First-principles data

Within r2SCAN+rVV10, the band of the Hf-O stretch of O bonded to Hf and Sn (one mode per cell) at the reacting site after the step Sn-O-H* + HfCl4 → Sn-O-HfCl3* + HCl (earlier: SnCl4 binds at O-H and loses Cl as HCl, then H2O replaces the grafted group's Cl with OH, releasing HCl (three times)) on hydroxylated α-cristobalite SiO2(101) (single silanols, 4.9 OH/nm²) (1.6 nm² surface cell) (remark: the product may have lower forms; less sure, as it couples to atoms that were held) is found to have an assigned motion's contribution to the vibrational band of 43 %. N2O on the hydroxylated (001) facet of monoclinic-phase HfO2 bearing 7.6 bridging OH nm⁻² (coverage 0.95 × 10¹⁴ cm⁻², molecular state) was studied in r2SCAN+rVV10, where its surface deformation energy equals 0.13 eV, its deformation energy of the adsorbate equals 0.00 eV, its interaction energy of the deformed adsorbate and surface equals -0.54 eV, its non-local van der Waals contribution to the adsorption energy equals -0.19 eV, its ZPE change on adsorption equals 0.03 eV and its highest harmonic vibrational frequency of the adsorbate equals 2365 1/cm.